1. unsupported monolayer h-BN, one impact of a neutral 25 eV F atom, incident along the normal, on a line that passes 0.71 Å from B at the top and 0.73 Å from N at the top, slab at 0 K: r2SCAN molecular dynamics (remark: not checked against measurements; one trajectory, not a mean) relaxed depth of the F that stays below the host's highest atom, negative above it -2.4 Å, number of original slab bonds still broken between the remaining atoms after relaxation 0.00